Calculated properties

r2SCAN+rVV10 on rev-vdW-DF2 geometries run on bare W(110), ordered monolayer of the alcohol C8H18O (R-OH → RO* + ½ H2, R = octyl) (remark: not checked against measurements; a small difference, which magnifies errors) finished: differential reaction energy per molecule from 3.54 to 4.04 molecules/nm² (negative = favorable) = -2.2 eV, differential reaction energy per molecule from 4.04 to 4.72 molecules/nm² (negative = favorable) = -2.0 eV
r2SCAN+rVV10 run on bare (110) face of molybdenum, inhibitor layer of methanesulfonic acid (bound by MeSO3H → CH3SO3* + ½ H2), cell footprint 1.54 nm² (remark: this method missed its lab check on layers' densities and losses) finished: stepwise reaction energy per added molecule for a coverage increase from 3.9 to 4.6 molecules/nm² = -2.50 eV, stepwise reaction energy per added molecule for a coverage increase from 4.6 to 5.2 molecules/nm² = -2.14 eV, stepwise reaction energy per added molecule for a coverage increase from 5.2 to 5.9 molecules/nm² = -1.34 eV, stepwise reaction energy per added molecule for a coverage increase from 5.9 to 6.5 molecules/nm² = 0.97 eV
BEEF-vdW on rev-vdW-DF2 geometries run on clean (0001) facet of α-phase Al2O3, ordered monolayer of the amine C6H7N (R-NH2 → RNH2*, R = phenyl) (remark: not checked against measurements; a small difference, which magnifies errors) finished: differential reaction energy per molecule from 2.56 to 3.41 molecules/nm² (negative = favorable) = -1.6 eV, differential reaction energy per molecule from 3.41 to 5.11 molecules/nm² (negative = favorable) = 0.3 eV
rev-vdW-DF2//r2SCAN+rVV10 run on amorphous HfO2 with 6.7 OH per nm², inhibitor layer of ethanol (bound by EtOH + OH* → C2H5O* + H2O), 1.19 nm² cell (remark: r2SCAN+rVV10 missed its lab check on layers' densities and losses; one patch of a glass that a learned potential made) finished: stepwise reaction energy per added molecule for a coverage increase from 0 to 0.8 molecules/nm² = -0.15 eV, stepwise reaction energy per added molecule for a coverage increase from 0.8 to 1.7 molecules/nm² = -0.21 eV, stepwise reaction energy per added molecule for a coverage increase from 1.7 to 2.5 molecules/nm² = -0.14 eV, stepwise reaction energy per added molecule for a coverage increase from 2.5 to 3.3 molecules/nm² = -0.10 eV, stepwise reaction energy per added molecule for a coverage increase from 3.3 to 4.2 molecules/nm² = -0.08 eV, stepwise reaction energy per added molecule for a coverage increase from 4.2 to 5 molecules/nm² = -0.09 eV
HSE06-D3(BJ)//r2SCAN+rVV10 run on amorphous SiO2 with 4.1 OH per nm², inhibitor layer of benzotriazole (bound by benzotriazole + OH* → C6H4N3* + H2O), 1.45 nm² cell (remark: r2SCAN+rVV10 missed its lab check on layers' densities and losses; one patch of a glass that a learned potential made; the full layer is unfavourable at 200 °C and 100 Pa; the slab has a lower form) finished: stepwise reaction energy per added molecule for a coverage increase from 1.4 to 2.1 molecules/nm² = 0.50 eV, stepwise reaction energy per added molecule for a coverage increase from 2.1 to 2.8 molecules/nm² = 0.73 eV
rev-vdW-DF2 run on pristine (111) face of Cu2O, ordered monolayer of the carboxylic acid C7H5F9O2 (R-COOH → RCOO* + H*, R = 1H,1H,2H,2H-perfluorohexyl, H* on a surface anion) (remark: not checked against measurements; a non-stoichiometric surface may be more stable; a small difference, which magnifies errors; at one density or more, protons moved, so the layer isn't quite the equation's product; at one density or more, includes a rearrangement of the surface) finished: differential reaction energy per molecule from 1.61 to 2.15 molecules/nm² (negative = favorable) = -1.6 eV, differential reaction energy per molecule from 2.15 to 3.23 molecules/nm² (negative = favorable) = -2.0 eV
r2SCAN+rVV10 on rev-vdW-DF2 geometries run on Ag(111) (clean surface), ordered monolayer of the phosphonic acid C4H11O3P (R-PO(OH)2 → RPO3H* + ½ H2, R = butyl) (remark: not checked against measurements; a small difference, which magnifies errors) finished: differential reaction energy per molecule from 3.47 to 3.97 molecules/nm² (negative = favorable) = -2.0 eV, differential reaction energy per molecule from 3.97 to 4.63 molecules/nm² (negative = favorable) = -1.1 eV
optB88-vdW//r2SCAN+rVV10 run on Si(100)-(2×1):OH,H (one pair per dimer, OH confined to one side of the dimer row), inhibitor layer of (dimethylamino)trimethylsilane (bound by SiMe3(NMe2) + H* → SiC3H9* + C2H7N), cell footprint 1.18 nm² (remark: r2SCAN+rVV10 missed its lab check on layers' densities and losses) finished: stepwise reaction energy per added molecule for a coverage increase from 0 to 0.8 molecules/nm² = -1.02 eV, stepwise reaction energy per added molecule for a coverage increase from 0.8 to 1.7 molecules/nm² = -1.12 eV, stepwise reaction energy per added molecule for a coverage increase from 1.7 to 2.5 molecules/nm² = -0.83 eV, stepwise reaction energy per added molecule for a coverage increase from 2.5 to 3.4 molecules/nm² = -0.90 eV